Within DFT (PBE), Al3Ga3As4P2 (space group Cm) is found to have a direction-averaged hole mass m$_h$ (harmonic mean) of 0.191 m_e.

W$_4$S$_3$Se$_5$ (space group Cm) ((100) in-plane biaxial strain of +0.75%) was studied in PBE+D3(BJ), where its direction-averaged hole mass m$_h$ (harmonic mean) equals 0.712 m_e, its strain energy E$_s$ equals 1.592 meV per atom and its avg. in-plane stress (+ = tension) equals 1.872 GPa.

Cd$_5$Pb$_3$Te$_8$ (space group Cm) was studied in DFT (PBE), where its direction-averaged hole mass m$_h$ (harmonic mean) equals 0.793 m_e.

CsRbTiCl$_6$ (space group F$\bar{4}$3m) was studied in DFT (PBE) (remark: doubtful), where its direction-averaged hole mass m$_h$ (harmonic mean) equals 2.190 m_e.

Na$_5$F$_3$Cl$_2$ (space group R$\bar{3}$m) (under an applied pressure of 3 GPa) was studied in DFT (PBEsol), where its direction-averaged hole mass m$_h$ (harmonic mean) equals 1.131 m_e.

Within DFT (PBE), a two-dimensional crystal of BiSb$_5$Te$_9$ (uniaxially strained by +0.5% along a shortest lattice vector) is found to have a direction-averaged hole mass m$_h$ (harmonic mean) of 0.595 m_e, a strain energy E$_s$ of 0.137 meV per atom and a σ$_{2D}$ (uniaxial, tensile positive) of 0.271 N/m.

NaMgBO$_3$ (space group C2/c) (+1% strain applied along the [100] axis) was studied in DFT (PBE), where its direction-averaged hole mass m$_h$ (harmonic mean) equals 1.578 m_e, its strain energy E$_s$ equals 0.593 meV per atom and its uniaxial stress (tension positive) equals 1.966 GPa.

BaCaF$_2$Cl$_2$ (space group R$\bar{3}$m) (under an applied pressure of 4 GPa) was studied in DFT-LDA, where its direction-averaged hole mass m$_h$ (harmonic mean) equals 3.193 m_e.

Sc$_2$GeSiO$_7$ (space group C2/m) (ordered C2/m structure with 100% unlike-atom pairs) was studied in DFT (PBEsol) (remark: doubtful), where its direction-averaged hole mass m$_h$ (harmonic mean) equals 2.916 m_e.

LiSbHf$_2$O$_6$ (space group I$\bar{4}$2m) was studied in DFT (PBEsol), where its direction-averaged hole mass m$_h$ (harmonic mean) equals 1.392 m_e.

anatase-type zirconium dioxide (space group I4$_1$/amd) was studied in SCAN (remark: doubtful), where its direction-averaged hole mass m$_h$ (harmonic mean) equals 1.204 m_e.

Mg3Cd2Zn3O8 (space group P3m1) (+3% uniaxial strain along [1-100], other dimensions held) was studied in DFT (PBE), where its direction-averaged hole mass m$_h$ (harmonic mean) equals 0.740 m_e, its strain energy E$_s$ equals 5.553 meV per atom and its uniaxial stress (tension positive) equals 4.613 GPa.

Within PBE+D3(BJ), Mo$_2$SSe$_2$Te (space group P3m1) ((0001) in-plane biaxial strain of +1.5%) is found to have a direction-averaged hole mass m$_h$ (harmonic mean) of 0.857 m_e, a strain energy E$_s$ of 5.613 meV per atom and an avg. in-plane stress (+ = tension) of 3.061 GPa.

ordered In0.5Ga0.5AlSe3 (space group Cm, No. 8) was studied in GLLB-SC (remark: doubtful), where its direction-averaged hole mass m$_h$ (harmonic mean) equals 0.766 m_e.

CdZnTe$_2$ (space group P3m1) was studied in DFT (PBEsol), where its direction-averaged hole mass m$_h$ (harmonic mean) equals 0.214 m_e.

Ge$_2$N$_2$O (space group Cmc2$_1$) was studied in vdW-DF-C09, where its direction-averaged hole mass m$_h$ (harmonic mean) equals 1.473 m_e.